r²SCAN predicts that trigonal CaY2SnTe2 (P-3m1) has a density ρ of 5.28 g/cc and a Fermi-level density of states of 0.10 per eV per atom.
r²SCAN predicts that monoclinic K2Na8O5 (C2/m) has a density ρ of 2.39 g/cc, an energy above the lowest-energy combination of other phases of 35 meV atom⁻¹ and an energy of cohesion of 2.92 eV per atom.
r²SCAN+U predicts that triclinic Li3Ti3Cl14 (P1) has a density ρ of 2.17 g/cc and an energy above the lowest-energy combination of other phases of 21 meV atom⁻¹.
r²SCAN predicts that hexagonal NaBC (P63/mmc) has a density ρ of 2.68 g/cc, an energy above the lowest-energy combination of other phases of 24 meV atom⁻¹ and an energy of cohesion of 5.08 eV per atom.